| formula | symmetry | system | method | result |
|---|---|---|---|---|
| YNbO₄ | P2/c | -1.5% biaxial strain in the (010) plane | PET-OMat-S+D3(BJ) (machine-learned potential) | total energy per atom referenced to zero strain 5.726 meV per atom; average in-plane stress (tensile positive) -5.049 GPa |
| Ta₂VC₃ | C2/c | +2.25% shear strain between [100] and [010] | PET-MAD-S 1.6 (machine-learned potential) | total energy per atom referenced to zero strain 2.103 meV per atom; shear component of the stress tensor 3.026 GPa |